{"formula": "beta-Ga2O3", "sg": "C2/m", "case": "S on O's site next to interstitial Ga, charge +3, on the Ga site with 4 O at 1.84 to 1.87 Å and the O site with 3 Ga at 1.84 to 1.94 Å, atom: O with 4 Ga at 1.90 to 2.15 Å, 1.9 Å from the defect", "xc": "r2SCAN ΔSCF", "remark": "such values missed their lab check", "O 1s binding energy shift with respect to the corresponding site in the pristine bulk [eV]": 1.83, "O 1s binding energy minus its site-averaged value in the defect-free lattice [eV]": 1.60, "initial-state term of ΔEB(O 1s) (defective minus perfect crystal, same site) [eV]": 2.04, "final-state relaxation contribution to the O 1s BE shift from the perfect-lattice value at the same site [eV]": -0.21}
{"formula": "(0001) surface of fluorinated α-Al2O3, 10.2 F atoms/nm²", "case": "reaction Al(CF3COO)* + F* + CF3COOH(g) → Al(CF3COO)2* + HF(g) at a top Al atom (originally bonded to 3 F and 3 O), on a reconstructed surface, cell area 1.37 nm²", "xc": "ωB97M-V//r2SCAN+rVV10", "remark": "not checked against measurements; the surface has many rebuilt forms, and lower ones may exist", "reaction energy for uptake of the ligand [eV]": -0.32}
{"formula": "aluminum antimonide", "sg": "#216", "case": "N dopant on a Sb site (N(Sb)), charge state -1, 1 unpaired electron, free-carrier scattering neglected, defect concentration 1 × 10²⁰ cm⁻³", "xc": "PBEsol (partly with r2SCAN force constants) + T-matrix and Boltzmann transport", "remark": "the same calculation in r2SCAN missed its lab check on dopants that give free carriers; leaves out scattering by the defect's spin or reorientation", "LTC at 300 K with the defect modelled solely by its mass difference ΔM [W/mK]": 26.5}
{"formula": "aminated monoclinic HfO2(001) (bridging NH2: 3.8 nm⁻², bridging OH: 3.8 nm⁻²)", "case": "O atom (in HO2; bonded to H and O; donating an H bond to O) of reacted O3 (split into HO2 (with H from the slab, on Hf) and H2NO (with NH2 from the slab, with no bond to the surface)), 0.95 nm⁻² coverage", "xc": "r2SCAN+rVV10", "remark": "the surface is metastable, as it has a lower form; other products may be lower", "O-H bond distance [Å]": 1.01, "O–O bond length [Å]": 1.39, "H···O distance of the donated hydrogen bond [Å]": 1.59, "vertical position with respect to the top non-H surface atom prior to adsorption [Å]": 1.5}
{"formula": "protonolysis reaction W(CH3)5(OH)(g) + H2O(g) → W(CH3)4(OH)2(g) + CH4(g)", "xc": "ωB97M-V//ωB97X-D3(BJ)", "remark": "this method missed its lab check on activation energies", "298 K activation enthalpy for the singlet channel measured from the separated-reactant asymptote [kJ mol⁻¹]": 39.0}
{"formula": "shorted Rh(110)/t-HfO2(100) (P42/nmc)/Rh(110) capacitor", "case": "8 cation planes thick, clamped to the polar phase's lattice, pseudocubic indices, fourfold axis in the plane along the polar phase's long axis, fcc Rh strained to fit the film, abrupt single-domain model, at the narrower of its two interfaces", "xc": "r2SCAN+rVV10", "remark": "not checked against measurements; the film reconstructed here", "distance between the film's outermost cation plane and the first electrode plane [Å]": 2.71, "interface-plane rumpling on the electrode side [Å]": 0.31, "total Bader charge in the interface-side half of the electrode slab [e/nm²]": 0.02, "average Bader charge of the film's outermost O atoms [e]": -1.20, "largest outward offset of the film's O from its terminal cation layer [Å]": 1.01}
{"formula": "Ga at the Σ5 symmetric tilt grain boundary on the (310) plane with [001] tilt axis in fcc Al", "case": "one segregated atom for every 1.01 nm² of boundary", "xc": "r2SCAN", "remark": "not checked against measurements", "solute energy at the most stable free-surface site on either side of the fracture, relative to substitutional solution in bulk Al (negative = segregates) [eV]": -0.57}
{"formula": "antimony tritelluride", "case": "Te primary knock-on atom (PKA), tetradymite structure, PKA bonded to 3 Sb, 140-atom supercell at 0 K, r2SCAN+rVV10 lattice, recoil along [0.93 -1 0.07 0.06], 19° from the nearest bond direction, impact parameter 1.0 Å with the Sb atom 2.8 Å ahead", "xc": "r2SCAN molecular dynamics", "remark": "not checked against measurements", "TDE for any surviving defect [eV]": 18.0, "threshold displacement energy for Frenkel pair formation (not necessarily involving the struck atom) [eV]": 18.0}
{"formula": "the reaction Ni(tmeda)Cl2(g) + H2O(g) → Ni(s) + tmeda(g) + 1/2 O2(g) + 2 HCl(g)", "case": "tmeda: tetramethylethylenediamine", "xc": "CCSD(T) with measured sublimation enthalpies", "ΔH_298K for the reaction [eV]": 4.00}
{"formula": "a-In–Ga–Zn–O with cation ratio In:Ga:Zn = 3:1:1", "case": "Zn atom (bonded to 4 O; 2.37 Å from the defect) at interstitial H (charge -1; as a hydroxyl; nearest metals Zn at 2.4 Å, In at 2.6 Å, Ga at 2.6 Å, In at 2.7 Å and In at 2.9 Å)", "xc": "r2SCAN", "remark": "such values missed their lab check; a learned potential made the glass; metals trap two of the electrons, and in HSE06 such forms are almost never as stable as charge +1; includes a lasting rearrangement of the glass", "⁶⁷Zn NQCC (C_Q) [MHz]": 32.6, "EFG tensor asymmetry": 0.84}
{"formula": "an extra Pt atom in amorphous Ni60Nb40", "case": "relaxed from the largest voids, mean over sites", "xc": "r2SCAN", "remark": "not checked against measurements; a learned potential made the glass", "insertion energy relative to bulk Pt [eV]": -0.57, "solution energy at the transition state of the lowest-barrier hop (bulk Pt reference) [eV]": 0.90}
{"formula": "In-substituted GaN in the layered hexagonal phase, kept flat, with In at 16.7% cation-site occupancy", "case": "Ga40In8N48 SQS supercell, one configuration, coherent with wurtzite (0001) at +1% biaxial strain", "xc": "HSE06 on r2SCAN+rVV10 geometries", "remark": "not checked against measurements", "energy relative to the wurtzite film [meV per formula unit]": 506.6}